Task: estimate the SevenNet-0 (machine-learned potential) result for ZrBa2S2Te2 (#139).
Answer: wavenumber of the lowest-lying optical phonon at the Brillouin zone centre (negative if imaginary) 36.00 1/cm

Task: estimate the B1WC result for C10H14FeN4O12 (#2) (P = 2 GPa).
Answer: calculated bandgap energy 1.64 eV

Q: What does PBEsol give for Co5Pt2Fe7 (#123)?
A: The atomic volume is 11.8 Å³ per atom.

Q: What does HSE06 give for Mg3Pb3SSe5 (#156) (strained +3% in shear between [0001] and [1-100])?
A: The calculated Eg (direct) is 1.402 eV, the energy relative to the unstrained structure is 2.776 meV/atom and the τ_shear is 1.226 GPa.

Task: estimate the PET-OMAD-S (machine-learned potential) result for K2NiF4-type SnSr2O4 (#139) (uniaxial strain ε = -2% along [110]).
Answer: energy relative to the unstrained structure 2.751 meV/atom and applied uniaxial stress (σ > 0 for tension) -3.006 GPa

Task: estimate the TPSS result for TaBiSr2O6 (#225) (with the lattice vectors of Ba2BiTaO6).
Answer: hole conductivity effective mass (directional harmonic mean) 0.364 m_e

Q: What does SevenNet-l3i5 (machine-learned potential) give for Co8MoWTa2 (#156)?
A: The atomic volume is 12.4 Å³ per atom.

Q: What does r²SCAN+D3(BJ) give for PoBiBr (#156) (uniaxial strain ε = +2% along [11-20])?
A: The atomic volume is 36.1 Å³ per atom.